Simulation summary

* calcium lanthanum sulphide (I-42d): r2SCAN meta-GGA static relative permittivity 21.0
* BaCu2HfS4 (I222): r2SCAN meta-GGA static relative permittivity 13.0
* NH4V3O7 (P-1): r2SCAN+U+rVV10 and HSE06 static relative permittivity 12.0
* Ca2ZnIrO6 (C2/m): r2SCAN and HSE06 static relative permittivity 27.4